formula  symmetry  case  theory  result
AgZn2O(BO3)  Pbca  -  HSE06  E_form -1.53 eV per atom
Ag3PSe4  Pmn21  temperature: 600, bands: hse06, doping: 21  Boltzmann transport with scattering in proportion to the density of states (r2SCAN's bands fitted to HSE06's, with spin-orbit coupling)  thermoelectric power for 10²¹ holes/cm³ at 600 K assuming a relaxation time inversely proportional to the density of states 75 uV/K